Task: estimate the SevenNet-l3i5 (machine-learned potential) result for Al3GaO6 (R3).
Answer: energy of formation -2.71 eV per atom

Task: estimate the PBEsol result for TiC₂O₆ (C222).
Answer: energy of formation -1.58 eV per atom

Q: What does PBE+D3(BJ) give for Mg₄Cd₂SSe₂Te₃ (Cm)?
A: The energy of formation is -0.83 eV per atom.

Q: What does PBEsol give for YAlSi (Cmcm)?
A: The energy of formation is -0.69 eV per atom.

Task: estimate the PBEsol result for CoCuAl2 (P4/mmm).
Answer: energy of formation -0.41 eV per atom

Task: estimate the PBE result for Y₃Ga₂InN₆ (Cm).
Answer: energy of formation -0.80 eV per atom

Task: estimate the WC result for Zr₂ScRu₃P₃ (Amm2) (remark: doubtful: it includes the strain energy of another functional's geometry).
Answer: energy of formation -1.20 eV per atom

Task: estimate the PBE+D3(BJ) result for WMoS₄ (Pm).
Answer: energy of formation -0.99 eV per atom

Q: What does MACE-MPA-0+D3(BJ) (machine-learned potential) give for a sheet of Mo₃WS₄Se₄ (R3m) (1L)?
A: The energy of formation is -0.72 eV per atom.

Q: What does PBE give for Ta₅NbC₆ (Pmmm)?
A: The energy of formation is -0.65 eV per atom.

Task: estimate the r2SCAN+rVV10 result for ScCu₃In₂O₆ (C2/m).
Answer: energy of formation -1.76 eV per atom

Task: estimate the MACE-MPA-0 (machine-learned potential) result for TiGaSb (Fdd2).
Answer: energy of formation -0.34 eV per atom

Task: estimate the PBEsol result for monoclinic CsHSO₄.
Answer: energy of formation -1.69 eV per atom
Measurements on it find a formation enthalpy of -1158.1 kJ/mol (298 K).

Task: estimate the LDA result for Ba₂Sr₂Hf₃ZrO₁₂ (P4mm) (remark: doubtful: it includes the strain energy of another functional's geometry).
Answer: energy of formation -3.92 eV per atom

Task: estimate the PBEsol result for MgZnSiO₄ (Imma).
Answer: energy of formation -2.55 eV per atom

Task: estimate the SevenNet-l3i5 (machine-learned potential) result for IrRuRh₃NiAl₆ (Fmmm).
Answer: energy of formation -0.97 eV per atom